First-principles data

amorphous In-Ga-Zn-O (In:Ga:Zn = 1:2:1), O atom (bonded to 2 In and 1 Ga; 2.56 Å from the defect) at an O vacancy holding one H (charge -1; as H on metal; the missing O was bonded to 2 In and 1 Ga; nearest metals Zn at 1.6 Å, Ga at 1.7 Å, In at 2.3 Å, In at 2.5 Å and In at 3.7 Å) by r2SCAN (remark: such values missed their lab check; a learned potential made the glass; metals trap two of the electrons, and in HSE06 such forms are almost never as stable as charge +1) -> C_Q(¹⁷O) 6.42 MHz, electric field gradient asymmetry parameter 0.36